Calculated properties

crystal, space group, system, functional, remark, result
monoclinic HfO2, P21/c, "La on Hf's site next to Sc on Hf's site, charge -1, spin 1/2, about C1 symmetry, nucleus: Sc with 7 O at 2.03 to 2.63 Å, part of the defect, 2.04 Å from the atom with the most spin", DD-PBE0 on HSE06 geometries, transition-metal guests' couplings missed their lab check; this charge is never the stable one, isotropic ⁴⁵Sc hyperfine coupling a -11.7 MHz; axial ⁴⁵Sc hyperfine coupling b (A∥ = a + 2b) 0.93 MHz
α-cristobalite SiO2(101) with 4.9 Q³ silanols/nm², -, "N atom (in a molecule with no bond to the surface; bonded to C and Mo; one of 2 alike) of intact adsorbed Mo(NtBu)2(NMe2)2, surface concentration Γ = 0.61 nm⁻²", r2SCAN ΔSCF on r2SCAN+rVV10 geometries, "its lab check passed, but had no case like this", "core-level N 1s binding energy (from the vacuum level of the adsorbate-free surface, calibrated to one measured line) 403.07 eV"